Relaxed structures from a DFT study of SiH adsorbed on Pt(111)

They can include metastable forms and reference structures, such as a clean host or a free molecule. Learned potentials proposed many of the starting structures, and made any amorphous part.

A slab (HPt76Si), relaxed in rev-vdW-DF2 with the first 38 atoms held:
78
Lattice="12.1874 0 0 -6.0937 10.5546 0 0 0 22.5" pbc="T T F"
Pt 0 0 6
Pt 4.811 0.555 6
Pt 9.622 1.111 6
Pt 2.245 1.667 6
Pt 7.056 2.222 6
Pt -0.321 2.777 6
Pt 4.49 3.333 6
Pt 9.301 3.889 6
Pt 1.924 4.444 6
Pt 6.735 5 6
Pt -0.641 5.555 6
Pt 4.169 6.111 6
Pt -3.207 6.666 6
Pt 1.604 7.222 6
Pt 6.414 7.777 6
Pt -0.962 8.333 6
Pt 3.849 8.888 6
Pt -3.528 9.444 6
Pt 1.283 9.999 6
Pt 3.207 0.37 8.283
Pt 8.018 0.926 8.283
Pt 0.641 1.481 8.283
Pt 5.452 2.037 8.283
Pt 10.263 2.592 8.283
Pt 2.886 3.148 8.283
Pt 7.697 3.703 8.283
Pt 0.321 4.259 8.283
Pt 5.132 4.814 8.283
Pt -2.245 5.37 8.283
Pt 2.566 5.925 8.283
Pt 7.377 6.481 8.283
Pt 0 7.036 8.283
Pt 4.811 7.592 8.283
Pt -2.566 8.147 8.283
Pt 2.245 8.703 8.283
Pt -5.132 9.258 8.283
Pt -0.321 9.814 8.283
Pt 4.49 10.369 8.283
Pt 1.605 0.181 10.542
Pt 11.218 1.292 10.537
Pt 1.286 2.954 10.535
Pt -1.286 4.07 10.536
Pt 3.534 4.616 10.537
Pt 8.339 5.18 10.543
Pt 0.967 5.738 10.537
Pt 5.775 6.288 10.537
Pt -1.597 6.855 10.538
Pt 3.207 7.403 10.542
Pt -4.165 7.963 10.538
Pt 5.447 9.069 10.537
Pt 6.417 0.737 10.589
Pt 3.859 1.837 10.561
Pt 8.649 2.4 10.559
Pt 6.099 3.502 10.559
Pt 0.648 8.527 10.56
Pt -1.914 9.636 10.56
Pt 2.875 10.182 10.56
Pt 0.005 -0.001 12.834
Pt 9.658 1.117 12.836
Pt 2.221 1.68 12.844
Pt -0.316 2.787 12.832
Pt 4.473 3.362 12.838
Pt 9.329 3.909 12.841
Pt 1.924 4.438 12.835
Pt 6.733 5.034 12.843
Pt -0.628 5.551 12.831
Pt 4.174 6.115 12.834
Pt -3.204 6.672 12.831
Pt 1.614 7.192 12.843
Pt 6.418 7.782 12.83
Pt -0.967 8.303 12.836
Pt 3.88 8.878 12.843
Pt -3.546 9.432 12.842
Pt 4.72 0.545 12.931
Pt 7.099 2.321 12.929
Pt 1.347 9.92 12.934
Si 6.423 0.748 14.461
H 6.424 0.748 15.956

A slab (HPt76Si), relaxed in rev-vdW-DF2 with the first 38 atoms held:
78
Lattice="12.1874 0 0 -6.0937 10.5546 0 0 0 22.5" pbc="T T F"
Pt 0 0 6
Pt 4.811 0.555 6
Pt 9.622 1.111 6
Pt 2.245 1.667 6
Pt 7.056 2.222 6
Pt -0.321 2.777 6
Pt 4.49 3.333 6
Pt 9.301 3.889 6
Pt 1.924 4.444 6
Pt 6.735 5 6
Pt -0.641 5.555 6
Pt 4.169 6.111 6
Pt -3.207 6.666 6
Pt 1.604 7.222 6
Pt 6.414 7.777 6
Pt -0.962 8.333 6
Pt 3.849 8.888 6
Pt -3.528 9.444 6
Pt 1.283 9.999 6
Pt 3.207 0.37 8.283
Pt 8.018 0.926 8.283
Pt 0.641 1.481 8.283
Pt 5.452 2.037 8.283
Pt 10.263 2.592 8.283
Pt 2.886 3.148 8.283
Pt 7.697 3.703 8.283
Pt 0.321 4.259 8.283
Pt 5.132 4.814 8.283
Pt -2.245 5.37 8.283
Pt 2.566 5.925 8.283
Pt 7.377 6.481 8.283
Pt 0 7.036 8.283
Pt 4.811 7.592 8.283
Pt -2.566 8.147 8.283
Pt 2.245 8.703 8.283
Pt -5.132 9.258 8.283
Pt -0.321 9.814 8.283
Pt 4.49 10.369 8.283
Pt 11.232 1.289 10.539
Pt 8.654 2.402 10.531
Pt 6.09 3.514 10.54
Pt -1.275 4.064 10.532
Pt 3.531 4.618 10.54
Pt 8.343 5.188 10.533
Pt 0.967 5.728 10.535
Pt 5.78 6.3 10.536
Pt -1.599 6.852 10.539
Pt 3.208 7.404 10.533
Pt 0.636 8.516 10.539
Pt 5.46 9.075 10.54
Pt 2.881 10.181 10.534
Pt 1.62 0.183 10.582
Pt 6.395 0.736 10.555
Pt 3.846 1.837 10.582
Pt 1.297 2.94 10.554
Pt -4.155 7.98 10.555
Pt -1.928 9.635 10.582
Pt 12.16 0.001 12.838
Pt 9.628 1.12 12.826
Pt 7.082 2.233 12.833
Pt -0.334 2.795 12.834
Pt 4.509 3.372 12.837
Pt 9.307 3.889 12.822
Pt 1.922 4.47 12.834
Pt 6.744 5.001 12.825
Pt -0.637 5.555 12.829
Pt 4.171 6.124 12.825
Pt -3.2 6.647 12.83
Pt 1.615 7.228 12.826
Pt 6.411 7.769 12.832
Pt -0.933 8.305 12.838
Pt 3.853 8.887 12.823
Pt 1.311 9.998 12.833
Pt 4.915 0.571 12.95
Pt 2.191 1.754 12.951
Pt -3.557 9.356 12.955
Si 3.214 0.381 14.482
H 3.215 0.381 15.976
